Computed values

* D022 TaAl3: r2SCAN meta-GGA DOS within ~0.4 eV of EF 0.154 states/eV per atom
* tetragonal PtS, at 12 GPa: DFT (PBEsol) lattice constant a 3.337 angstrom, lattice parameter c 6.092 angstrom, density 11.12 g/cm3, average distance from each atom to its closest neighbor 2.259 angstrom, shortest Pt nearest-neighbour distance 2.259 angstrom, maximum first-shell bond length around platinum 2.259 angstrom [experiment: PtS (P42/mmc) at ambient pressure: density = 10.04 g/cm³ (298 K); PtS (tetragonal, P42/mmc) at ambient pressure: a = 3.48, c = 6.11 Å (X-ray diffraction)]